DFT results

* EuB6 (space group Pm-3m): revPBE+D3 spin magnetic moment of Eu 6.66 μB
* BaAg2SnS4 (space group I222), using the r²SCAN-relaxed structure: CAM-B3LYP computed E_g^dir 4.62 eV
* magnetoplumbite (PbFe12O19): revPBE+D3 (remark: D3 may have made this false) cell parameter a 5.870 Å, lattice constant c 23.126 Å; vs experiment: a = 5.877, c = 23 Å (magnetoplumbite)
* orthorhombic CaTa2O6: RPBE (remark: of the electrons alone, at long wavelengths) refractive index 2.20, Δn 0.216